Computed values

Crystal; Symmetry; Method; Vibrational free energy (50 K) [meV/atom]; Vibrational free energy (100 K) [meV/atom]; Vibrational free energy (200 K) [meV/atom]; Vibrational free energy (298 K) [meV/atom]; Vibrational free energy (600 K) [meV/atom]; Vibrational free energy (1000 K) [meV/atom]
orthorhombic Sc2HfS5; Cmcm, #63; DFT (r2SCAN); 39; 36; 19; -7; -129; -349
monoclinic Sr2Mg2P3; C2/m, #12; DFT (r2SCAN); 37; 35; 19; -7; -127; -346
orthorhombic Cd2BeO3; Cmc21, #36; DFT (r2SCAN); 67; 64; 53; 34; -58; -236
Ruddlesden-Popper Ca3Ti2O7; -; DFT (r2SCAN); 63; 62; 53; 37; -49; -219
KBaPO4; Pnma; DFT (r2SCAN); 71; 69; 55; 34; -65; -250
rhombohedral Cu2MgO4; R3m, #160; DFT (r2SCAN); 67; 66; 60; 46; -33; -193
cubic Al4SbAs3; P-43m, #215; r2SCAN+rVV10; 42; 39; 24; 0.0; -117; -329
orthorhombic GdScO3; Pnma, #62; DFT (r2SCAN); 60; 59; 49; 31; -60; -236
Ba4CaTe5; R-3m; r2SCAN+rVV10; 15; 7; -25; -69; -249; -547
face-centered cubic Co; -; DFT (r2SCAN); 39; 37; 25; 2; -110; -318
CuIn3Sb2Te2; P-4m2; r2SCAN+rVV10; 20; 13; -16; -55; -222; -503
ZnP; P-1; DFT (r2SCAN); 38; 35; 17; -10; -136; -361